Compound	Symmetry	Case	Method	Result
Cr1 Mo8	I4/mmm	-	HSE06	density of states N(E) averaged over approximately EF ± 0.4 eV 0.468 states/eV per atom
ordered ZnS₀.₄Se₀.₂Te₀.₄	I-4m2	neutral selenium self-interstitial (Seᵢ), 30-atom cell, μi = μi(pure element)	r2SCAN+D4	defect formation energy 1.72 eV